[r2SCAN+rVV10] Sc3OsC4 (space group Immm), (001) surface: work function Φ = 2.2 eV
[DFT (r2SCAN)] Lu7Y8MnO16(O2)8 (space group P1): enthalpy of formation = -3.1 eV atom⁻¹
[DFT (r2SCAN)] defect chalcopyrite ZnGa2S4 (space group I-4): cell volume per atom = 21 Å³/atom
[DFT (r2SCAN)] TaGe (space group P213): cell volume per atom = 17 Å³/atom
[DFT (PBEsol)] Ti8NiCa3F40(001) surface (space group P1, #1) (remark: may be polar): surface energy per unit area = 0.2 J m⁻²
[DFT (r2SCAN)] K2N2O5 (space group P-1, #2): enthalpy of formation = -1.0 eV atom⁻¹
[r2SCAN+rVV10] cadmium diarsenide (space group P2_1/c, #14): B_0 = 50 GPa
[DFT (r2SCAN)] Cu2LuSi2 (space group I4/mmm, #139): total magnetic moment per atom = 0.0 μB per atom